First-principles data

formula & case & method & remark & result \\
\hline
Si(100)(2×1)-Cl, one Cl atop each dimer atom & etch step (*Si)SiCl3 + HCl(g) → *SiH + SiCl4(g) (HCl breaking the last Si-Si back bond; once the site has reacted with 2 Cl2; Ge in place of one of the site's Si neighbours), A = 1.18 nm² per surface cell & rev-vdW-DF2//r²SCAN+rVV10 & not checked against measurements; includes the strain of a crowded layer & pre-reaction adsorption energy, negative for a bound state -0.21 eV \\
α-cristobalite SiO2(101) with 4.9 single silanols per nm² & etch step (*O)SiF3 + MeOH(g) → *OH + SiF3(OCH3)(g) (MeOH breaking the last Si-O back bond; once the site has reacted with 2 HF), 1.63 nm² cell & HSE06-D3(BJ)//r²SCAN+rVV10 with a ωB97M-V cluster correction & not checked against measurements & pre-reaction adsorption energy (negative = favorable) -0.74 eV; overall reaction energy (isolated reactants to isolated products) 0.28 eV; energy of the adsorbed products relative to the separated reactants -0.36 eV; desorption energy of the gas-phase product 0.63 eV \\
hydroxylated monoclinic HfO2(-111), with 2.3 terminal OH and 2.3 bridging OH per nm² & reaction O-H* + SiMe2(NMe2)2 → O-SiMe2(NMe2)* + HNMe2 (first ligand exchange), 1.31 nm² cell & r²SCAN+rVV10 & not checked against measurements & adsorption energy prior to reaction, negative for binding -1.40 eV; reaction energy for the lowest-energy site found, between separated reactants and separated products -1.78 eV \\
fluorinated (0001)-oriented alpha-phase Al2O3, fluorine areal density 15.3×10¹⁴ cm⁻² & ligand transfer F* + Si(CH3)4 → CH3* + SiF(CH3)3, which hands CH3 to a top Al atom (originally bonded to 3 O and 3 F), A = 1.37 nm² per surface cell & RPBE//r²SCAN+rVV10 & not checked against measurements & pre-reaction adsorption energy, negative for a bound state 0.16 eV; reaction energy with the surface in its lowest-energy configuration found, separated reactants to separated products 1.45 eV \\
H-covered Ge(001)-2×1 & reaction BCl3(g) + H* → BCl2* + HCl(g) (exchange with a surface group; the two bonds swap partners) at a surface Ge atom, lateral cell area of 2.56 nm² & ωB97M-V//r²SCAN+rVV10 with a CCSD(T) cluster correction & not checked against measurements & adsorption energy prior to reaction, negative for binding -0.24 eV; reaction energy ΔE, separated reactants → separated products 0.40 eV; reaction energy ΔE, separated reactants → adsorbed products (before desorption) 0.21 eV; product desorption energy 0.19 eV \\
adsorbate-free amorphous InGaZnO4 & etch step Br2(g) → Br (on 1 In and 1 Zn) + Br (on 1 O) (Br2 breaking its Br-Br bond), 1.16 nm² slab model & HSE06-D3(BJ)//r²SCAN+rVV10 & not checked against measurements; one patch of a glass that a learned potential made & pre-reaction adsorption energy (negative = favorable) -1.39 eV; energy of reaction (infinitely separated reactants to product) -1.14 eV \\
clean GaN (10-10) & reaction GeH4(g) → GeH3* + H* (dissociative adsorption; GeH3 goes to the N atom and H to the Ga atom) at two bonded surface atoms (bare Ga and bare N), lateral cell area of 1.32 nm² & HSE06-D3(BJ)//r²SCAN+rVV10 & not checked against measurements & adsorption energy prior to reaction, negative for binding -0.54 eV; E_rxn (product vs. separated reactants) -2.17 eV; reaction energy relative to the separated reactants, product at the best site found -2.53 eV \\
(01-12) facet of InF3 & ligand transfer F* + AlCl(CH3)2 → CH3* + AlFCl(CH3), which hands CH3 to a top In atom (originally bonded to 6 F), A = 1.17 nm² per surface cell & r²SCAN+rVV10 & not checked against measurements & pre-reaction adsorption energy, negative for a bound state -2.19 eV; overall reaction energy, separated reactants to separated products -0.32 eV; reaction energy before product desorption, relative to the separated reactants -2.17 eV; E_des of the gaseous product 1.84 eV \\
fluorinated β-Ga2O3(010) with 11.6×10¹⁴ F/cm² & ligand transfer F* + TiCl4 → Cl* + TiFCl3, which hands Cl to a top Ga atom (originally bonded to 3 F and 2 O), A = 1.37 nm² per surface cell & HSE06-D3(BJ)//r²SCAN+rVV10 & not checked against measurements; the surface is metastable, as it has a lower form & pre-reaction adsorption energy, negative for a bound state -1.46 eV; overall reaction energy, separated reactants to separated products -0.67 eV; reaction energy before product desorption, relative to the separated reactants -1.89 eV; E_des of the gaseous product 1.22 eV \\
Cl-passivated Si0.75Ge0.25(001)-(2×1) strained to the Si lattice constant (−1.0%) & reaction H2(g) + Cl* → H* + HCl(g) (exchange with a surface group; the two bonds swap partners) at a surface Si atom, lateral cell area of 2.36 nm² & r²SCAN+rVV10 & not checked against measurements; one random arrangement of the alloy & adsorption energy prior to reaction, negative for binding -0.03 eV; reaction energy ΔE, separated reactants → separated products 0.77 eV; reaction energy ΔE, separated reactants → adsorbed products (before desorption) 0.60 eV; product desorption energy 0.18 eV \\
NH2/H-terminated AlN(10-10), with one NH2 per surface Al and one H per surface N & reaction N-AlMe(OiPr)* + H → N-Al(OiPr)* + CH4 (ligand's removal by a hydrogen atom; following N-H* + AlMe2(OiPr) → N-AlMe(OiPr)* + CH4; the grafted Al is bonded to one N and one NH2 of the surface), lateral cell area of 0.93 nm² & r²SCAN+rVV10 & not checked against measurements & adsorption energy prior to reaction, negative for binding -0.26 eV; reaction energy ΔE, separated reactants → separated products -1.25 eV; reaction energy ΔE, separated reactants → adsorbed products (before desorption) -1.44 eV; product desorption energy 0.19 eV \\
(111) surface of diamond covered with hydrogen except at the reaction site & reaction C2H2(g) → C2H2* (addition to dangling bonds; one C atom bonds to each site) at two neighbouring top atoms (bare C and bare C), lateral cell area of 0.88 nm² & r²SCAN+rVV10 & not checked against measurements; a structure isn't fully relaxed; its electronic state is in doubt & adsorption energy prior to reaction, negative for binding -0.19 eV; E_rxn (product vs. separated reactants) -4.30 eV \\
H-terminated Si(110) except at the reaction site & reaction PH3(g) → PH2* + H* (dissociative adsorption) at two bonded surface atoms (bare Ge and bare Ge), lateral cell area of 1.25 nm² & HSE06-D3(BJ)//r²SCAN+rVV10 & not checked against measurements & adsorption energy prior to reaction, negative for binding -1.03 eV; E_rxn (product vs. separated reactants) -1.82 eV \\
bare rutile TiO2(110) & reaction MoO2Cl2 → MoO2Cl* + Cl* (dissociative adsorption), lateral cell area of 1.15 nm² & ωB97M-V//r²SCAN+rVV10 & not checked against measurements; sensitive to the slab's thickness & adsorption energy prior to reaction, negative for binding -1.38 eV; E_rxn (product vs. separated reactants) -2.00 eV; reaction energy relative to the separated reactants, product at the best site found -2.49 eV \\
(10-14) facet of CoCl2 & ligand transfer Cl* + HCOOH → HCOO* + HCl, which hands HCOO to a top Co atom (originally bonded to 5 Cl), A = 1.49 nm² per surface cell & HSE06-D3(BJ)//r²SCAN+rVV10 & not checked against measurements & pre-reaction adsorption energy, negative for a bound state -0.82 eV; overall reaction energy, separated reactants to separated products 0.47 eV; reaction energy before product desorption, relative to the separated reactants 0.19 eV; E_des of the gaseous product 0.28 eV \\
Pt(111), with a quarter layer of O in fcc hollows (2×2) & etch step HF(g) → F (on 1 Pt) + H (on 1 O) (HF splitting its H-F bond, starting over Pt and O), A = 1.07 nm² per surface cell & rev-vdW-DF2//r²SCAN+rVV10 & not checked against measurements; its electronic state is in doubt & pre-reaction adsorption energy, negative for a bound state -0.22 eV; product energy with respect to the separated reactants -0.06 eV \\
β-ZrF4(100) & ligand transfer F* + AlCl(CH3)2 → Cl* + AlF(CH3)2, which hands Cl to a top Zr atom (originally bonded to 6 F; already with 1 Cl in place of as many F), 1.54 nm² cell & RPBE//r²SCAN+rVV10 & not checked against measurements & pre-reaction adsorption energy, negative for a bound state -0.34 eV; overall reaction energy, separated reactants to separated products 0.77 eV; reaction energy before product desorption, relative to the separated reactants -0.12 eV; E_des of the gaseous product 0.89 eV; reaction energy with the surface in its lowest-energy configuration found, separated reactants to separated products 0.72 eV \\
hydroxylated bixbyite In2O3(111), OH_br density = 3.4 nm⁻² (br = bridging) & reaction O-H* + MoO2Cl2 → O-MoO2Cl* + HCl (first ligand exchange), lateral cell area of 1.78 nm² & RPBE//r²SCAN+rVV10 & not checked against measurements; a more strongly bound state lies off this path & adsorption energy prior to reaction, negative for binding -0.47 eV \\
(10-14) facet of MgCl2 & ligand transfer Cl* + Al(CH3)3 → CH3* + AlCl(CH3)2, which hands CH3 to a top Mg atom (originally bonded to 5 Cl), A = 1.56 nm² per surface cell & HSE06-D3(BJ)//r²SCAN+rVV10 & not checked against measurements & pre-reaction adsorption energy, negative for a bound state -1.20 eV; overall reaction energy, separated reactants to separated products 0.92 eV \\
Ir(111), with a quarter layer of O in fcc hollows (2×2) & reaction RuCp2 → Ru(C5H5)* + C5H5* (dissociative adsorption), lateral cell area of 1.02 nm² & RPBE//r²SCAN+rVV10 & not checked against measurements & adsorption energy prior to reaction, negative for binding 1.31 eV; E_rxn (product vs. separated reactants) 1.46 eV; reaction energy relative to the separated reactants, product at the best site found 0.26 eV \\
β-Si3N4(0001) with 6.0 F and 6.0 NH per nm² & ligand transfer F* + Si(CH3)4 → CH3* + SiF(CH3)3, which hands CH3 to a top Si atom (originally bonded to 3 N and 1 F), 1.50 nm² cell & ωB97M-V//r²SCAN+rVV10 & not checked against measurements & pre-reaction adsorption energy, negative for a bound state -0.40 eV; overall reaction energy, separated reactants to separated products 0.04 eV; reaction energy before product desorption, relative to the separated reactants -0.57 eV; E_des of the gaseous product 0.61 eV \\
LaF3(0001) & ligand transfer F* + SiCl4 → Cl* + SiFCl3, which hands Cl to a top La atom (originally bonded to 9 F; already with 2 Cl in place of as many F), 1.33 nm² cell & HSE06-D3(BJ)//r²SCAN+rVV10 & not checked against measurements & pre-reaction adsorption energy, negative for a bound state -0.76 eV \\
α-AlF3(01-12) at its fivefold site & ligand transfer F* + AlCl3 → Cl* + AlFCl2, which hands Cl to a top Al atom (originally bonded to 5 F), 1.92 nm² cell & RPBE//r²SCAN+rVV10 & not checked against measurements & pre-reaction adsorption energy, negative for a bound state -1.06 eV \\
otherwise H-terminated 4H-SiC(000-1) with bilayer steps & reaction PH3(g) → PH2* + H* (dissociative adsorption) at two neighbouring atoms of a step's edge (bare Si and bare Si), lateral cell area of 2.62 nm² & rev-vdW-DF2//r²SCAN+rVV10 & not checked against measurements; a structure isn't fully relaxed; its electronic state is in doubt & adsorption energy prior to reaction, negative for binding -0.77 eV; E_rxn (product vs. separated reactants) -3.07 eV \\